Formula, System, Method, Remark, "Formation energy (against Al(s), CH4(g), NH3(g) and H2(g)) [eV]"
Al(N(CH3)2)(Me-amd) adsorbed on Al/Cu-terminated θ-CuAl2(101), "Me-amd: N,N'-dimethylacetamidinate", optB88-vdW//rev-vdW-DF2, the same calculation in rev-vdW-DF2 missed its lab check, 2.95